We ran WC on LaAu2Cu2 intermetallic (No. 139) and found that its density of electronic states g(E) within roughly 0.2 eV on either side of the Fermi level is 0.442 states/eV per atom. We ran HSE06 on FeCo2Ni intermetallic (No. 119) (+1.6% equibiaxial strain in (001), other strain components zero) and found that its density of electronic states g(E) within roughly 0.2 eV on either side of the Fermi level is 0.306 states/eV per atom, its spin polarization near the Fermi level is -33.94 % and its highest spin magnetic moment among all atomic sites is 3.289 μB. We ran GAM on Au2MgZn intermetallic (No. 123) (constrained to the Au2AgZn lattice) and found that its density of electronic states g(E) within roughly 0.2 eV on either side of the Fermi level is 0.268 states/eV per atom and its avg. Fermi velocity vF is 10.62 10⁵ m/s. When Ru8Ag intermetallic (No. 139) (constrained to the Ni8Ag lattice) is calculated with r2SCAN, the density of electronic states g(E) within roughly 0.2 eV on either side of the Fermi level is 0.648 states/eV per atom.